Bi<sub>2</sub>LuO<sub>4</sub>I (P4/mmm, No. 123), free carriers (electrons) | r²SCAN with spin–orbit coupling | thermopower at 300 K for a doping level of 1e+18 cm⁻³ -330 uV/K | thermopower at 300 K for a doping level of 1e+19 cm⁻³ -150 uV/K | thermopower at 300 K for a doping level of 1e+20 cm⁻³ -41 uV/K